Simulation summary

Q: What does mBEEF give for an AlNaPo2(101) slab (I4/mcm, tetragonal) (8.0 Å film)?
A: The electron affinity (EA) is 3.53 eV.

Q: What does HSEsol give for a GeSi5(100) slab (Pmn2_1, orthorhombic) (7.7 Å film, hydrogen-capped)?
A: The electron affinity (EA) is 3.25 eV.